DFT results

crystal & theory & remark & result \\
\hline
AlAs1−xSbx (x = 0.875)/CdSe interface, coherently strained to (110)-oriented GaAs0.25Sb0.75 & HSE06 + SOC & - & barrier height for holes going from AlAs0.125Sb0.875 to CdSe 1.189 eV; computed energy gap of AlAs0.125Sb0.875 1.217 eV; computed energy gap of CdSe 1.356 eV \\
β-AlInxGa1−xO3 (x = 0.25)/β-Ga2O3 interface, coherently strained to (−201)-oriented β-AlIn0.25Ga0.75O3 & a dielectric-dependent hybrid + SOC & this method failed a lab check: barrier for holes & barrier height for holes going from β-AlIn0.25Ga0.75O3 to β-Ga2O3 -0.025 eV \\
PbSnxTi1−xO3 (x = 0.5)/KTaO3 interface, coherently strained to (001)-oriented KTaO3 & a dielectric-dependent hybrid + SOC & - & barrier height for holes going from PbSn0.5Ti0.5O3 to KTaO3 0.827 eV; computed energy gap of PbSn0.5Ti0.5O3 3.253 eV; computed energy gap of KTaO3 3.775 eV \\
SrZrO3/LaLuO3 interface, coherently strained to (001)-oriented LaLuO3 & a dielectric-dependent hybrid + SOC & - & barrier height for holes going from SrZrO3 to LaLuO3 -0.795 eV; computed energy gap of SrZrO3 5.832 eV; computed energy gap of LaLuO3 6.562 eV \\
AlxGa1−xN (x = 0.5)/AlxGa1−xN (x = 0.6875) interface, coherently strained to (0001)-oriented GaN & HSE06 + SOC & this method failed a lab check: barrier for holes & barrier height for holes going from Al0.5Ga0.5N to Al0.6875Ga0.3125N 0.074 eV \\
PbTiO3/LaAlxLu1−xO3 (x = 0.25) interface, coherently strained to (001)-oriented KTaO3 & a dielectric-dependent hybrid + SOC & - & barrier height for holes going from PbTiO3 to LaAl0.25Lu0.75O3 0.343 eV; computed energy gap of PbTiO3 2.368 eV; computed energy gap of LaAl0.25Lu0.75O3 6.352 eV \\
SrZrO3/SrSnO3 interface, coherently strained to (001)-oriented SrZrO3 & a dielectric-dependent hybrid + SOC & - & barrier height for holes going from SrZrO3 to SrSnO3 0.069 eV; computed energy gap of SrZrO3 5.925 eV; computed energy gap of SrSnO3 4.023 eV \\
AgSbO3/LaAl0.75Sc0.25O3 on LaAl0.75Sc0.25O3(001) & a dielectric-dependent hybrid + SOC & - & barrier height for holes going from AgSbO3 to LaAl0.75Sc0.25O3 0.696 eV; computed energy gap of AgSbO3 1.108 eV; computed energy gap of LaAl0.75Sc0.25O3 5.934 eV \\